Calculated properties

| crystal | space group | case | functional | result |
|---|---|---|---|---|
| Hg | P6/mmm | - | r2SCAN | ΔEf 0.00 eV atom⁻¹ |
| Al5Cu2Zr | I4/mmm | - | r2SCAN | density 4.88 g/cm3; energy above the convex hull of competing phases 19 meV atom⁻¹; cohesive energy 4.30 eV atom⁻¹; density of states at the Fermi level 0.24 per eV per atom |
| OsSi2 | Cmce | (110) surface | r2SCAN+rVV10 | semi-local DFT electron affinity (EA) 3.92 eV; semilocal ionization energy 5.04 eV |
| H2La3Pd3Zn3 | P-62m | spin polarization neglected | r2SCAN | cell volume per atom 18.6 Å³ per atom |